Task: estimate the LAK + Boltzmann transport with a constant relaxation time result for cubic CsHgBr3 (cesium mercury bromide) (Pm-3m) (r2SCAN lattice parameters and atomic positions) (remark: the same calculation in r2SCAN missed its lab check on Hall coefficients for a constant mean free path; without dispersion, so weakly bound layers or chains may lie too far apart; its Fermi surface is small, so slight doping could change this greatly; the mean Hall coefficient's sign depends on the scattering that is assumed).
Answer: ordinary weak-field Hall coefficient at 295 K (negative if electron-like) -320 ×10⁻¹⁰ m³/C

Q: What does r2SCAN+rVV10 give for initially bare wurtzite ZnO(10-10), after adsorbing 6.0 HBr per nm² (1.34 nm² cell) (remark: a rebuilt layer, which a real surface needn't reach)?
A: The mean Bader charge before the modification (surface Zn bonded to 1 Br of the added atoms) is 1.24 e, the mean Bader charge after the modification (surface Zn bonded to 1 Br of the added atoms) is 1.22 e, the mean length of the intact back bonds to O before the modification (surface Zn bonded to 1 Br of the added atoms) is 1.888 Å and the mean length of the intact back bonds to O after the modification (surface Zn bonded to 1 Br of the added atoms) is 2.011 Å.

Task: estimate the rev-vdW-DF2 result for the splitting of surface-bound Ta(NH2)(HI)I2 into surface-bound Ta(NH2)I2 and HI on the nitrogen-terminated (10-11) face of the epsilon phase of TaN (remark: this method puts whole depositions too far uphill).
Answer: reaction energy (each species adsorbed separately) -0.61 eV

Q: What does scalar-relativistic r2SCAN give for an isolated pair of neutral Y and Tl atoms (lowest electronic state found, spin-unrestricted)?
A: The expectation value of S² (0.35 Å apart) is 0.00, the expectation value of S² (0.4 Å apart) is 6.02, the expectation value of S² (0.45 Å apart) is 12.01, the expectation value of S² (0.5 Å apart) is 6.01, the expectation value of S² (0.6 Å apart) is 6.02 and the expectation value of S² (0.7 Å apart) is 2.01.

Q: What does DFT (r2SCAN) give for ZnO with 16.7% cation-site Mg doping in the layered-hexagonal (h-BN-type) phase, layers held planar (pinned to the wurtzite polymorph's (0001) surface mesh, biaxial in-plane strain of +2%, cation disorder from a single Zn40Mg8O48 SQS) (remark: not checked against measurements)?
A: The lattice constant a is 3.306 Å and the lattice constant c is 4.652 Å.

Task: estimate the hybrid DFT (HSE06) result for Mg on Ga's site in wurtzite GaN (P63mc) (charge 0, spin 1/2, about C1 symmetry, nucleus: N with 3 Ga at 1.90 to 1.91 Å and 1 Mg at 2.05 Å, with the most spin, mean of 2 alike) (remark: may not be the lowest state of this charge; the cell is far too small for this state).
Answer: net p spin on the atom (in its PAW sphere) 0.036 electrons

Q: What does ωB97X-D3(BJ) give for gaseous SnCl3(NHtBu) (name: (tert-butylamido)trichlorotin)?
A: The zero-point energy is 3.888 eV.

Q: What does B3LYP-D4/C-PCM with no outer waters give for the [Bi(NH2OH)(H2O)7]³⁺ complex in water (dodecahedral, singlet, ligand bound by 1 O on N, protonated at amine N; ligand, in any protonation state: hydroxylamine)?
A: The O-H bond length of the most positive H is 0.972 Å, the zero-point energy is 559.9 kJ/mol and the coordination number of Bi is 8.

Task: estimate the LC-ωPBE-D3(BJ)/SMD//B3LYP-D4 with no outer waters result for the aqueous conversion of [Cu(C4H5NO4)(H2O)]⁻ (distorted T-shaped, singlet, ligand bound by 1 amine N and 1 carboxyl O) to [Cu(C4H6NO4)(OH)]⁻ (linear, singlet, ligand bound by 1 carboxyl O, protonated at amine N) (balanced by liquid water; ligand, in any protonation state: iminodiacetate) (remark: not checked against measurements).
Answer: standard Gibbs energy change at 25 °C 15.4 kJ/mol

Q: What does DFT (r2SCAN) give for an In atom (bonded to 4 O; 3.22 Å from the defect) at an O vacancy holding one H (charge +1; as H on metal; the missing O was bonded to 3 In and 1 Ga; nearest metals In at 2.1 Å, Ga at 2.1 Å, In at 2.4 Å, In at 2.6 Å and In at 3.3 Å) in amorphous In-Ga oxide (In:Ga = 2:1) (remark: not checked against measurements; a learned potential made the glass; without the cell's charged background, about 0.2 eV higher per unit of positive charge; with the core hole its sign may differ)?
A: The initial-state In 1s binding-energy shift (relative to its element's mean in the defect-free film) is 0.61 eV and the initial-state In 1s binding-energy shift (relative to the same atom without the defect) is 0.31 eV.

Task: estimate the RPBE ΔSCF on r2SCAN+rVV10 geometries result for a surface Al atom (bonded to 6 Ru and 4 Al, and to Ga of the adsorbate; 0.1 Å below the adsorbate-free surface's top heavy atom) beside intact adsorbed GaMe3 on bare RuAl(110) (coverage 1.00 per nm²) (remark: its lab check passed, but had no case like this; at best metastable, as a reacted form is lower).
Answer: core-level Al 2p3/2 binding-energy shift (relative to the substrate's own line) 0.17 eV

Q: What does PBEsol ΔSCF on r2SCAN geometries give for the H–H complex (H_i–H_i) in cubic AsB (charge 0, atom: As with 4 B at 2.03 to 2.07 Å, 2.4 Å from the defect) (remark: such values missed their lab check)?
A: The core-level As 3d binding-energy shift (relative to the perfect crystal) is -0.16 eV.

Task: estimate the rev-vdW-DF2 result for F2 on the bare iridium (111) surface (coverage 0.98 per nm², reacted: split into 2 × F (on Ir), 1 F-F bond opened).
Answer: shortest bond from adsorbate F to surface Ir 1.94 Å

Q: What does scalar-relativistic CCSD(T) give for a single gas-phase pair of neutral Sc and Br atoms (collision: head-on, energy: CM frame, electronic state: lowest found) (remark: not checked against measurements)?
A: The distance of closest approach (at 3000 eV) is 0.3768 Å.

Q: What does r2SCAN+rVV10 give for a single Ru adatom on the Mg(0001) surface (remark: this method missed its lab check on barriers; the adatom is metastable, as it's lower once it enters or rearranges the surface; a lower route may have been missed; functionals disagree on its spin)?
A: The barrier for exchange with a surface atom is 0.172 eV.

Q: What does CCSD(T)//ωB97X-D3(BJ) give for the reaction SnH2F(g) + e⁻ → SnH2⁺(g, loosely bound complex) + F(g) + 2e⁻ (remark: not checked against measurements)?
A: The thermochemical threshold energy at 0 K is 11.60 eV.

Q: What does transition-state theory on HSE06-D3(BJ)//r2SCAN+rVV10 give for the reaction Mo(CO)6 → Mo(CO)5* + CO at a full inhibitor layer of hexafluoroacetylacetone (enol) (bound by Hhfac + OH* → C5HO2F6* + H2O; 2.7 per nm²), less one molecule per cell, on amorphous Al2O3 with 7.2 OH per nm² (1.11 nm² cell, gas at 10 Pa) (remark: not checked against measurements; an unconfirmed saddle; one patch of a glass that a learned potential made; the slab has a lower form; with estimated vibrations)?
A: The log10 of the rate constant of the reaction from the adsorbed state in s⁻¹ (250 °C) is -7.6.

Task: estimate the harmonic transition-state theory on r2SCAN+rVV10//rev-vdW-DF2 result for cyclo[CCCCHCHCH](ads) → CCHCHCHCC(ads) on the Al-terminated (110) surface of Al3Ti (remark: the same calculation in rev-vdW-DF2 missed its lab check on barriers; the saddle has no imaginary mode on a rigid slab).
Answer: log10 of the forward rate constant in s⁻¹ (200 °C) 0.1, log10 of the forward rate constant in s⁻¹ (300 °C) 2.4, log10 of the forward rate constant in s⁻¹ (400 °C) 4.0 and log10 of the backward rate constant in s⁻¹ (300 °C) 7.7

Q: What does LAK on r2SCAN geometries give for a Zn atom (bonded to 5 O; 3.86 Å from the defect) at an O vacancy (charge 0; the missing O was bonded to 1 In and 3 Zn; nearest metals In at 1.5 Å, Zn at 1.7 Å, Zn at 2.4 Å, Zn at 2.4 Å and In at 3.4 Å) in a-InZnO (In:Zn = 1:1) (remark: such values missed their lab check; a learned potential made the glass)?
A: The quadrupole coupling C_Q of ⁶⁷Zn is 21.5 MHz.

Task: estimate the r2SCAN+rVV10//rev-vdW-DF2 result for the reaction CCCCC* → CCCC* + C* on Si-terminated NiSi2(111) (remark: the same calculation in rev-vdW-DF2 missed its lab check; the surface itself rearranges).
Answer: activation barrier from the adsorbed reactant 2.06 eV

Q: What does transition-state theory on optB88-vdW//r2SCAN+rVV10 give for the reaction [C7H5O]* + Ru(tmm)(CO)3 → [C7H5O]Ru(tmm)(CO)2* + CO (Ru(tmm)(CO)3 = tricarbonyl(trimethylenemethane)ruthenium) at a full inhibitor layer of benzaldehyde (bound by benzaldehyde → C7H5O* + ½ H2; 2.5 per nm²), less one molecule per cell, on clean ruthenium (0001) surface (1.57 nm² supercell, gas pressure 10 Pa) (remark: not checked against measurements; with estimated vibrations)?
A: The log10 of the rate constant of the reaction from the adsorbed state in s⁻¹ (250 °C) is -2.8.

Q: What does HISS give for a-In-Sn-Zn-O (In:Sn:Zn = 3:1:2) containing an H_i defect (structure 1, 145 atoms per cell, E_F = E_C, μ = ½E(H2)) (remark: a learned potential made the glass; the activation energy is too high, to judge by measurements)?
A: The lowest formation energy plus long-range migration barrier (charge +1) is 0.30 eV.

Q: What does DFT (r2SCAN) give for SiGe (F-43m) with P replacing 1.56% of the Si atoms (3.7×10²⁰ cm⁻³) (periodically doped ordered alloy, neutral impurities, r2SCAN cell parameters from before doping) (remark: not checked against measurements)?
A: The mean linear lattice strain if the cell were freed is -0.035 %, the linear lattice strain per dopant density is -0.94 Å³ and the calculated change in the band gap from the dopants' lattice strain alone is -0.002 eV.

Q: What does HSE06 ΔSCF on r2SCAN geometries give for the F–H complex (F_O–H_i) in anatase (O2Ti) (charge +2, atom: O with 1 H at 0.98 Å and 3 Ti at 2.08 to 2.19 Å, 1.0 Å from the defect) (remark: such values missed their lab check)?
A: The core-level O 1s binding-energy shift (relative to the perfect crystal) is 1.95 eV.

Task: estimate the rev-vdW-DF2//r2SCAN+rVV10 result for W(NtBu)2(NMe2)2 adsorbed on 4H-SiC(0001), with one OH on each top Si atom (0.56 intact molecules per nm²) (remark: not checked against measurements; an idealized termination).
Answer: adsorption energy (negative if bound) -0.68 eV

Task: estimate the transition-state theory on HSE06-D3(BJ)//r2SCAN+rVV10 result for the reaction CH3O3S* + H* → MeSO3H at a full inhibitor layer of methanesulfonic acid (bound by MeSO3H + OH* → CH3SO3* + H2O; 3.4 per nm²) on amorphous SiO2 with 4.1 OH/nm² (1.45 nm² supercell) (remark: r2SCAN+rVV10 missed its lab check on layers' densities and losses; one patch of a glass that a learned potential made; the products lie above the transition state; the slab has a lower form).
Answer: Arrhenius activation energy of the forward reaction (250 °C) 1.02 eV and log10 of the rate constant of the forward reaction in s⁻¹ (250 °C) 2.3

Q: What does optB88-vdW//rev-vdW-DF2 give for Si3H8(ads) → SiH3SiH2(ads) + SiH3(ads) on TaSi2(10-12) with Si termination (remark: the same calculation in rev-vdW-DF2 missed its lab check; the barrier may be too low, as DFT didn't follow the whole path; it probably has a faster way to split; an earlier saddle may be higher)?
A: The activation barrier from the adsorbed reactant is 0.14 eV and the energy of the transition state relative to the gas-phase reactant is -0.87 eV.

Task: estimate the DFT (r2SCAN) result for an O atom (bonded to 3 In and 1 Ga; 2.92 Å from the defect) at an O vacancy holding one H (charge +1; as H on metal; the missing O was bonded to 2 In, 1 Ga and 1 Zn; nearest metals Ga at 1.8 Å, In at 2.2 Å, In at 2.3 Å, Zn at 2.4 Å and In at 3.6 Å) in amorphous InGaZnO4 (cooled at 270 K/ps) (remark: not checked against measurements; a learned potential made the glass; without the cell's charged background, about 0.2 eV higher per unit of positive charge; with the core hole its sign may differ).
Answer: initial-state O 1s binding-energy shift (relative to its element's mean in the defect-free film) 0.04 eV and initial-state O 1s binding-energy shift (relative to the same atom without the defect) 0.09 eV

Task: estimate the ωB97M-V//PBE0-D3(BJ) result for gaseous W(OiPr)5.
Answer: ground-state spin multiplicity 2

Q: What does r2SCAN+rVV10 give for the reaction SnH4(g) → SnH3* + H* (dissociative adsorption) at the two atoms of one dimer (bare Ge and bare Ge) on otherwise H-covered Si(001)-2×1 (2.36 nm² cell)?
A: The zero-point correction to the activation barrier (from the adsorbed state) is -0.01 eV, the zero-point correction to the transition-state energy (relative to the separated reactants) is 0.02 eV, the zero-point correction to the adsorption energy before reaction is 0.04 eV and the zero-point correction to the reaction energy (from the separated reactants to the product) is 0.06 eV.

Q: What does RPBE on rescaled r2SCAN geometries give for cleavage through a sheet of As on Al sites in the (111) plane of cubic Al (Fm-3m) (3.63 As atoms/nm² (1 per 4 primitive surface cells), charge-neutral supercell, cleaved between atomic layers 2.30 Å apart) (remark: not checked against measurements)?
A: The change in the rigid work of separation per As atom (from the pure crystal's) is -0.48 eV, the peak traction (in rigid separation, estimated at r2SCAN's peak opening) is 9.01 GPa and the relative change in the peak traction (from the pure crystal's, estimated at r2SCAN's peak opening) is -16.7 %.

Task: estimate the LC-ωPBE-D3(BJ)/SMD//B3LYP-D4 result for the aqueous reaction HF + Si(NH2)3(OSiF3) → SiF4 + Si(OH)(NH2)3 (undissociated molecules at 1 mol/L in pure water, no explicit solvent) (remark: checked against only a few measurements; the continuum hydrates HF too weakly).
Answer: Gibbs energy of reaction at 25 °C 2.9 kJ/mol